{"formula": "Ti-Nb-Ru compound TiNb₂Ru₃", "sg": "P3̄m1", "case": "(101̄0) surface, film thickness 11.4 Å", "xc": "DFT (r2SCAN)", "work function [eV]": 3.88}
{"formula": "W3Si4", "sg": "I4/mmm", "case": "(100) surface, 7.9 Å film", "xc": "hybrid DFT (HSE06)", "work function [eV]": 4.57}
{"formula": "CoCrAs₂ (cobalt chromium arsenide)", "sg": "Pmn2₁", "case": "(100) surface, film thickness 5.2 Å", "xc": "DFT (r2SCAN)", "work function [eV]": 4.52}
{"formula": "WCr2", "case": "(10-10) film, about 8 Å thick", "xc": "HISS", "work function [eV]": 4.67}